Q: What does DD-PBE0 on HSE06 geometries give for a complex of Cu in an interstitial position and a Mg dopant on a Hf site in m-hafnium oxide (charge +2, spin 1/2, about C1 symmetry, nucleus: Mg with 7 O at 2.02 to 2.44 Å and 1 Cu at 2.49 Å, part of the defect, 2.15 Å from the atom with the most spin)?
A: The magnesium-25 quadrupole coupling constant eQV_zz/h is 5.83 MHz and the ∫(ρ↑ − ρ↓) dV over the atom's Voronoi cell is -0.003 electrons.

Q: What does hybrid DFT (HSE06) give for a complex of a Ti dopant on a Mg site and a N dopant on an O site in B1 magnesium oxide (charge 0, spin 1/2, about C4v symmetry, nucleus: Mg with 5 O at 2.09 to 2.14 Å and 1 N at 2.12 Å, 2.91 Å from the atom with the most spin, mean of 4 alike)?
A: The magnesium-25 quadrupole coupling constant eQV_zz/h is -5.62 MHz, the asymmetry of the EFG tensor is 0.01 and the ∫(ρ↑ − ρ↓) dV over the atom's Voronoi cell is 0.000 electrons.

Task: estimate the r²SCAN on HSE06 geometries result for a Mg dopant on a Ge site in alpha-quartz germanium dioxide (charge -1, spin 1/2, about C2 symmetry, nucleus: Mg with 4 O at 1.87 to 1.97 Å, part of the defect, 1.96 Å from the atom with the most spin).
Answer: magnesium-25 quadrupole coupling constant eQV_zz/h 14.4 MHz and ∫(ρ↑ − ρ↓) dV over the atom's Voronoi cell -0.009 electrons

Q: What does DD-PBE0 on HSE06 geometries give for Mg on Si's site next to S on C's site in 4H-SiC [P63mc] (4H polytype, charge +1, spin 1/2, on the quasi-cubic site of C and the quasi-cubic site of Si, about C1 symmetry, nucleus: Mg with 4 C at 2.02 to 2.57 Å and 1 S at 2.36 Å, part of the defect, 2.1 Å from the atom with the most spin)?
A: The magnesium-25 quadrupole coupling constant eQV_zz/h is -19.4 MHz and the ∫(ρ↑ − ρ↓) dV over the atom's Voronoi cell is 0.048 electrons.

Task: estimate the hybrid DFT (HSE06) result for Mg on Ga's site next to Zn on Ga's site in wurtzite GaN [P63mc] (charge -1, spin 1/2, about C1 symmetry, nucleus: Mg with 4 N at 2.01 to 2.10 Å, part of the defect, 2.1 Å from the atom with the most spin).
Answer: magnesium-25 quadrupole coupling constant eQV_zz/h 8.75 MHz, asymmetry of the EFG tensor 0.37, ∫(ρ↑ − ρ↓) dV over the atom's Voronoi cell 0.015 electrons, s contribution to the site's PAW-sphere spin magnetisation -0.001 electrons, p-orbital spin population in the atom's PAW sphere 0.004 electrons and integrated d spin density inside the atomic PAW sphere 0.004 electrons

Task: estimate the DD-PBE0 on HSE06 geometries result for a complex of a Mg dopant on a Ga site and a Fe dopant on a Ga site in β-gallium oxide [No. 12] (charge 0, spin 2, on the Ga site with 6 O at a mean 2.00 Å and the Ga site with 6 O at a mean 2.00 Å, about C1 symmetry, nucleus: Mg with 6 O at 1.99 to 2.16 Å, part of the defect, 3.05 Å from the atom with the most spin).
Answer: magnesium-25 quadrupole coupling constant eQV_zz/h 7.54 MHz and ∫(ρ↑ − ρ↓) dV over the atom's Voronoi cell 0.004 electrons

Q: What does DD-PBE0 on HSE06 geometries give for a complex of a Si dopant on an In site and a Mg dopant on an In site in bixbyite indium oxide [No. 206] (charge +1, spin 1/2, on the In site with 6 O at a mean 2.18 Å and the In site with 6 O at a mean 2.19 Å, about C1 symmetry, nucleus: Mg with 5 O at 2.06 to 2.15 Å, part of the defect, 2.13 Å from the atom with the most spin) (remark: a lower, rearranged state exists)?
A: The magnesium-25 quadrupole coupling constant eQV_zz/h is 7.98 MHz and the ∫(ρ↑ − ρ↓) dV over the atom's Voronoi cell is -0.004 electrons.

Q: What does DD-PBE0 on HSE06 geometries give for Mg on Al's site next to Mg on Al's site in wurtzite AlN [P63mc] (charge 0, spin 1, about Cs symmetry, nucleus: Mg with 4 N at 1.97 to 2.29 Å, part of the defect, 2.02 Å from the atom with the most spin)?
A: The magnesium-25 quadrupole coupling constant eQV_zz/h is 22.8 MHz and the ∫(ρ↑ − ρ↓) dV over the atom's Voronoi cell is 0.029 electrons.